First-principles data

Formula & Theory & Remark & Activation enthalpy at 298 K (one step) [kJ/mol] & Activation entropy at 298 K and 1 bar (one step) [J/(mol K)] \\
\hline
gas-phase reaction SrEt2 → SrHEt + C2H4 & PBE0-D3(BJ) & not checked against measurements; the saddle lies below the separated products & 78.7 & -9 \\